## trigonal S1 Se1 Ti1 in No. 156, 2D slab, 4L
PBE results
DOS near EF (about ±0.2 eV): 0.241 states/eV per atom